Calculated properties

According to hybrid DFT (HSE06), substitutional antimony on the germanium site (Sb_Ge) in wurtzite-stannite copper cadmium germanium selenide has a (+/0) charge transition level above the VBM of 0.66 eV and a (+/0) charge transition level below the CBM of 0.28 eV.

According to HSE06 with spin–orbit coupling, CaIn2P2 (P63/mmc) has a ratio of electrical conductivity to relaxation time at 600 K without doping of 0.00010 ×10¹⁸ per Ω m s and a ratio of electrical conductivity to relaxation time at 900 K without doping of 0.0073 ×10¹⁸ per Ω m s.